Simulation summary

monoclinic HfO2 in P21/c, tantalum interstitial (Ta_i), net magnetization 1 μB (q = -2), 0 μB (q = -3)
functional: hybrid DFT (HSE06)
remark: one charge is never the lowest (negative U); the carrier changes its orbital on the way; such barriers missed their lab check, and real ones can be far lower
classical capture barrier from the configuration-coordinate curves (electron capture at charge -2): 0.17 eV
Marcus capture barrier (electron capture at charge -2): 0.11 eV

wurtzite GaN in P63mc, osmium substituting for gallium (Os_Ga), net magnetization 1 μB (q = +2), 0 μB (q = +1)
functional: HISS
remark: such barriers missed their lab check, and real ones can be far lower
classical capture barrier from the configuration-coordinate curves (electron capture at charge +2): 2.26 eV
Marcus capture barrier (electron capture at charge +2): 2.18 eV
Marcus capture barrier (hole capture at charge +1): 0.18 eV

InGaZnO4 in P2/m, complex formed by the hydrogen interstitial and the fluorine interstitial (H_i–F_i), ordered cations, spin moment of 1 μB in the +1 charge state and 0 μB in the 0 charge state
functional: HISS
remark: the same atoms are lower as another defect; such barriers missed their lab check, and real ones can be far lower
classical capture barrier from the configuration-coordinate curves (electron capture at charge +1): 0.34 eV
Marcus capture barrier (electron capture at charge +1): 0.47 eV
classical capture barrier from the configuration-coordinate curves (hole capture at charge 0): 0.02 eV
Marcus capture barrier (hole capture at charge 0): 0.03 eV

beta-Si3N4 in P63/m, P on Si's site next to interstitial H, net spin 1 μB at charge +1 and 0 μB at charge 0
functional: hybrid DFT (HSE06)
remark: it has rearranged away from the named sites; one charge is never the lowest (negative U); from an extrapolated curve; such barriers missed their lab check, and real ones can be far lower
classical capture barrier from the configuration-coordinate curves (hole capture at charge 0): 0.01 eV